Computed values

When tetragonal AgBiF4(101) surface (I4_1/amd) (half a plane of F termination above Ag) is calculated with r²SCAN, the directionally averaged tensile surface stress is -0.2 N/m. When As on S's site in CsCuS4 (P212121) (site 4a at 0.15 0.36 0.85, in the growth that favours it most) is calculated with r²SCAN+rVV10 with HSE06 band edges, the defect formation energy E^f for a mid-gap Fermi level is 1.13 eV. When the P-Ge pair (P_Si–Ge_Si) in 4H-SiC is calculated with HSE, the E_bind (positive means attraction) for (Ge_Si–P_Si)[1+] from Ge_Si[0] + P_Si[1+] is 0.03 eV. When monoclinic Cs2GaH3P4O14(001) surface (P2_1/c) (O termination above H, from the bulk band edges) is calculated with r²SCAN, the EA is 0.14 eV. We ran r²SCAN with HSE06 band edges on Ta incorporated on the Hf sublattice (Ta_Hf) in monoclinic HfO2 (P2_1/c) and found that its number of unpaired electrons in the +1 charge state is 0.00, its number of unpaired electrons in the 0 charge state is 1, its number of unpaired electrons in the -1 charge state is 2 and its number of unpaired electrons in the -2 charge state is 1. When cubic Mg3HgTe4(100) surface (P-43m) (half a plane of MgHg termination above 2 Te, from the bulk band edges) is calculated with HSE, the ionisation energy is 6.93 eV. We ran r²SCAN with HSE06 band edges on F incorporated on the O sublattice (F_O) in garnet-type Ca3Zn3Te2O12 (remark: further charges may be stable) and found that its luminescence band width at 300 K for capture of a hole by the defect with charge -1 is 0.65 eV. When interstitial O in Sc2W3O12 (Pbcn) (in the growth that favours it most) is calculated with r²SCAN with HSE06 band edges (remark: further charges may be stable), the defect formation energy at the valence band maximum (q = +2) is 1.41 eV, the defect formation energy at the valence band maximum (q = +1) is 1.29 eV, the defect formation energy at the valence band maximum (q = 0) is 2.28 eV, the defect formation energy at the valence band maximum (q = -1) is 5.45 eV and the defect formation energy at the valence band maximum (q = -2) is 8.45 eV.